1. amorphous Ga-Zn oxide (Ga:Zn = 5:1), O atom (bonded to 3 Ga; 3.39 Å from the defect) at interstitial H (charge -1; as a hydroxyl; nearest metals Zn at 2.5 Å, Ga at 2.5 Å, Ga at 2.5 Å, Ga at 2.6 Å and Ga at 2.8 Å): HSE06 on r2SCAN geometries (remark: such values missed their lab check; a learned potential made the glass; metals trap two of the electrons; includes a lasting rearrangement of the glass) oxygen-17 quadrupolar coupling C_Q 6.00 MHz
2. amorphous InGaZnO_x (In/Ga/Zn molar ratio 1/2/1), O atom (bonded to 1 In, 2 Ga and 1 Zn; 2.94 Å from the defect) at an O vacancy (charge 0; the missing O was bonded to 1 In and 2 Ga; nearest metals Ga at 1.5 Å, Ga at 1.6 Å, In at 2.3 Å, Zn at 2.9 Å and Zn at 2.9 Å): DFT-r2SCAN (remark: such values missed their lab check; a learned potential made the glass) oxygen-17 quadrupolar coupling C_Q 3.25 MHz, quadrupolar asymmetry parameter η_Q 0.54